Simulation summary

According to r²SCAN, the (001) surface of B2AsP [P-4m2] (ending in half a plane of As over B) has a work function of 5.19 eV.

At the r²SCAN level, the (0001) surface of Zr6CO [P-31c] (ending in O over 3 Zr) shows a work function of 3.82 eV.

At the r²SCAN level, V5SiB2 T2 phase (101) (terminated by half a plane of V over Si) shows a work function of 4.06 eV.

According to r²SCAN, the (010) surface of Ti3Sn [Cmcm] (ending in Sn over Ti) has a work function of 4.39 eV.